[r2SCAN] Cs2Mn3GeF12 (R-3m, rhombohedral): magnetic moment = 0.28 Bohr magnetons per atom
[LAK] Pb2TiNbO6 (P4/mmm, tetragonal): magnetic moment = 0.06 Bohr magnetons per atom
[PBE] V3Co2NiSi3 (P3m1, trigonal): magnetic moment = 0.06 Bohr magnetons per atom
[r2SCAN+rVV10] VSeTe, sheet, +1% uniaxial strain along the shortest lattice vector: magnetic moment = 0.33 Bohr magnetons per atom